Calculated properties

Task: estimate the r2SCAN+rVV10 result for the reaction Br(surface) + HF(g) → F(surface) + HBr(g) on Br-terminated Si(100)-(2×1), one Br per dimer atom, after substituting F for 6.8 Br per nm² (1.18 nm² cell) (remark: this method missed its lab check on metals).
Answer: avg. reaction energy, zero to current coverage -0.12 eV and mean ΔE_rxn from 5.1 nm⁻² up to this coverage -0.09 eV